According to r²SCAN, a regular Si-O bond near the interface of amorphous SiO2 on β-Ga2O3(-201) (1.7 Å into the amorphous SiO2 from interface 1, total charge 0, reaction: Si-O + HF → Si-F + H-O) (remark: one path at one site in one model; the bonds that change differ from those named; an end point may not be fully relaxed; the reactants have a lower arrangement; not checked against measurements) has a reaction energy of -1.04 eV.